Computed values

- Ni3Fe2(HPO3)4(SeO3)2·2H2O in #2: r2SCAN+U bulk modulus 50 GPa
- Sr2SbH in #129: r2SCAN+rVV10 bulk modulus 39 GPa
- FeAlTiO5 in Cmc21: r2SCAN+U bulk modulus 201 GPa
- CaGe3 in #139: r2SCAN bulk modulus 55 GPa